DFT results

r2SCAN meta-GGA gives interstitial F at the coincidence interface of Al-terminated θ-CuAl2(001) with N-terminated WC-type TaN(0001) (one solute atom per 1.08 nm², matched at 3:15 surface cells, rotated by 15°, TaN strained by 0.1% and -3.7%) (remark: not checked against measurements; an idealized interface, with no sites tried inside the TaN; it's nearly two separate defects in one place; the fracture surfaces are metastable; the host has moments that may be an artifact; the conductor would break within itself first) a free-surface segregation energy from an interstitial site in bulk CuAl2 (negative if bound), solute on the CuAl2 fracture surface of -1.66 eV.